Computed values

When CsPdCl3 (C2/m) is calculated with DD-r2SCANH, the theoretical bandgap energy is 5.25 eV. When Al4NAs2Sb (I-4) is calculated with evGW0@r2SCAN, the theoretical bandgap energy is 0.92 eV. We ran HISS on MgHf3O4 (Pm-3m) (on the lattice of MgHf3N4) and found that its theoretical bandgap energy is 0.00 eV. We ran HSE06 on KCaP (P-62m, No. 189) and found that its theoretical bandgap energy is 1.20 eV.